First-principles data

formula  case  method  remark  stable charge state throughout the Si band gap [e]
Si dangling bond (backed by three O) with As in place of the Si near the interface of SiO2 on Si(110)  d_int = 4.3 Å (in a-SiO₂, from interface #2)  hybrid DFT (HSE06)  one site in one model; shallow levels aren't counted  0.00